Calculated properties

- ordered AlAs0.5P0.5 (P-4m2): GW (G₀W₀@PBE) calculated bandgap 1.8 eV
- MgZnO2 (P4/mmm), (110) surface, 10.6 Å film: DFT-LDA ionization potential 4.9 eV